First-principles data

chalcopyrite MgSiP2 (space group I-42d), Ta substituting for Mg, 1 in 10 | DFT (r2SCAN) | substitution energy: 3.06 eV
Co$_{7}$Ge$_{6}$Hf$_{4}$ (space group Im-3m), Ta dopant on a Hf site, 1 in 8 | DFT-PBEsol | substitution energy: 1.29 eV
CaCu$_{2}$Zn$_{2}$ (space group I4/mmm), Ga dopant on a Zn site, 1 in 10 | hybrid DFT (HSE06) | substitution energy: -0.37 eV
Ga$_{4}$Nb$_{2}$Ti (space group I4/mmm), vanadium dopant on a Ti site, 1 in 4 | PET-OMat-S (machine-learned potential) | substitution energy: 1.32 eV